| Crystal | Case | Functional | Remark | In 3d binding energy relative to the average for indium in the defect-free film [eV] |
|---|---|---|---|---|
| amorphous InGaZnO4 of low density (4.75 g/cm³) | In atom (with a share of the trapped electrons; neighbours O at 2.16, 2.19 and 2.30 Å; nearest metal In at 2.90 Å; 3.25 Å from the defect) at an O vacancy holding one H (charge -1; as H on metal; the missing O was bonded to 2 In and 1 Ga; nearest metals Ga at 1.8 Å, In at 2.2 Å, Zn at 2.7 Å, Ga at 3.0 Å and In at 3.2 Å) | r2SCAN ΔSCF | not checked against measurements; a learned potential made the glass; it may ionize in a larger cell; metals trap two of the electrons, and in HSE06 such forms are almost never as stable as charge +1; without the cell's charged background, about 0.2 eV higher per unit of positive charge | -0.65 |